Computed values

crystal  space group  case  method  result
beta-CoAl  -  +2% uniaxial strain parallel to [111]  PBE  minimum optical phonon frequency ω_min at the Γ point (imaginary modes negative) 298.6 cm⁻¹
TiRu2Al  P4/mmm  +3% uniaxial strain along [001], other dimensions held  PBEsol  minimum optical phonon frequency ω_min at the Γ point (imaginary modes negative) 150.8 cm⁻¹
tetragonal O4 Rh1 Sn1 Sr1  I4mm  -  MACE-MPA-0 (machine-learned potential)  minimum optical phonon frequency ω_min at the Γ point (imaginary modes negative) -129.9 cm⁻¹
PbO  Pmn21  +1.6% biaxial strain in the (010) plane  rev-vdW-DF2  minimum optical phonon frequency ω_min at the Γ point (imaginary modes negative) 55.81 cm⁻¹
orthorhombic ordered In0.5Ga0.5S  Pmn2_1  -  PBEsol  minimum optical phonon frequency ω_min at the Γ point (imaginary modes negative) 49.62 cm⁻¹; average electronic part of the relative permittivity 9.955; polarization-averaged long-wavelength refractive index 3.155
tetragonal Al3 As2 Sb1  I-4m2  -1% biaxial strain parallel to (001)  r2SCAN  minimum optical phonon frequency ω_min at the Γ point (imaginary modes negative) 76.59 cm⁻¹; average electronic part of the relative permittivity 8.964; polarization-averaged long-wavelength refractive index 2.994
tetragonal ordered HgTe0.5S0.5  P-4m2  lattice parameters set to Cd2TeS values  BLYP  minimum optical phonon frequency ω_min at the Γ point (imaginary modes negative) 13.43 cm⁻¹
orthorhombic Ta1 W2  Fmmm  -2.4% biaxial strain parallel to (001)  EAM (force field)  minimum optical phonon frequency ω_min at the Γ point (imaginary modes negative) 85.62 cm⁻¹
trigonal Ge2 Pb1 Si1  P3m1  -  PET-MAD-S 1.6 (machine-learned potential)  minimum optical phonon frequency ω_min at the Γ point (imaginary modes negative) 48.77 cm⁻¹
monoclinic Cl1 O4 P1 Sb4  C2/m  -  SevenNet-l3i5 (machine-learned potential)  minimum optical phonon frequency ω_min at the Γ point (imaginary modes negative) -34.67 cm⁻¹
CdZnO2  P3m1  on the lattice of MgZnO2  MACE-MPA-0 (machine-learned potential)  minimum optical phonon frequency ω_min at the Γ point (imaginary modes negative) 35.74 cm⁻¹
NbPt2  Immm  -  MACE-MPA-0 (machine-learned potential)  minimum optical phonon frequency ω_min at the Γ point (imaginary modes negative) 89.45 cm⁻¹
CuAu-ordered In0.5Ga0.5Sb  -  [100]–[001] shear strain: +1.8%  r2SCAN  minimum optical phonon frequency ω_min at the Γ point (imaginary modes negative) 46.78 cm⁻¹
AuScSe2  P3m1  -  PET-OMAD-S (machine-learned potential)  minimum optical phonon frequency ω_min at the Γ point (imaginary modes negative) 62.92 cm⁻¹
In1 S1  -  nanosheet  PBE+D3(BJ)+SOC  minimum optical phonon frequency ω_min at the Γ point (imaginary modes negative) 41.73 cm⁻¹
tetragonal Bi1 In1 Lu1 Rh2  I4mm  -  PET-OMat-S (machine-learned potential)  minimum optical phonon frequency ω_min at the Γ point (imaginary modes negative) 59.05 cm⁻¹